DFT results

We ran r2SCAN+rVV10 on CsScSe2 [P6_3/mmc, hexagonal] and found that its crystallographic density D_x is 4.86 g/cm^3 and its cohesive energy (E_coh) is 4.47 eV/atom.
We ran r2SCAN+rVV10 on FeW4(N2)2(N3)22Br [P1, triclinic] and found that its bulk modulus is 12 GPa.
When the (001) surface of Pt19Ag6Au5B4 [Pm, monoclinic] (slab: large) is calculated with the study of adsorption in BEEF-vdW (on RPBE's structures), the BEEF-vdW ensemble uncertainty in the C adsorption energy is 0.37 eV, the BEEF-vdW ensemble standard deviation of the CH3 adsorption energy is 0.15 eV and the standard deviation of E_ads(C) − E_ads(CH3) over the BEEF-vdW ensemble is 0.37 eV.
We ran PBEsol on ScRh4Si2 [P4_2/mnm, tetragonal] and found that its modulus of rigidity (G) is 62 GPa and its elastic modulus is 170 GPa.